First-principles data

MnRhPtAu (Pmmm) | DFT (PBEsol) | net moment 0.00 μB/atom
Fe-Pt-Ni compound FePtNi (I4mm, no. 107), +2.4% (110) biaxial strain, out-of-plane dimension fixed | SCAN | net moment 1.41 μB/atom
FeSi (iron monosilicide) (P6$_3$/mmc, no. 194) | MN12-SX | net moment 1.13 μB/atom; vs observed: FeSi (phase not stated): saturation moment per atom = 0.1 μB (5 K, disordered alloy, per Fe atom, magnetisation measurements)
Fe-Ga compound FeGa (Cmcm, no. 63) | WC (remark: not the ground state) | net moment 0.95 μB/atom
AlCo3Pt2 (P2/m) | BLYP+SOC | net moment 0.64 μB/atom
Mn$_2$GeS$_4$ (I$\bar{4}$2m, no. 121) | DFT (LDA) | net moment 0.00 μB/atom
Ba$_2$CrNbS$_4$O$_2$ (I4/mmm, no. 139) | hybrid DFT (HSE06) (remark: not the ground state) | net moment 0.30 μB/atom
cobalt platinum fluoride CoPtF$_6$ (R$\bar{3}$, no. 148), +1.6% (10$\bar{1}$0) biaxial strain, out-of-plane dimension fixed | hybrid DFT (HSE06) | net moment 0.38 μB/atom
Cs$_2$RuBr$_5$Cl (I4mm, no. 107) | hybrid DFT (HSE06) | net moment 0.22 μB/atom
KTiF$_2$Br$_2$ (P4/mmm, no. 123) | DFT (LDA) | net moment 0.17 μB/atom
MnRu (P4/mmm) | OFR2 | net moment 0.00 μB/atom
WFeCoSi (F-43m) | r2SCAN+rVV10 | net moment 0.70 μB/atom
chromium iron scandium nitride CrFe$_2$ScN (P4/mmm, no. 123) | hybrid DFT (HSE06) | net moment 0.61 μB/atom
LuOsH6 (R-3m) | DFT (LDA) | net moment 0.00 μB/atom
Co$_3$N (tricobalt nitride) (P$\bar{6}$m2, no. 187) | r2SCAN-L | net moment 0.93 μB/atom
copper indium gallium oxide CuInGa$_4$O$_8$ (F$\bar{4}$3m, no. 216) | DFT (r2SCAN) | net moment 0.01 μB/atom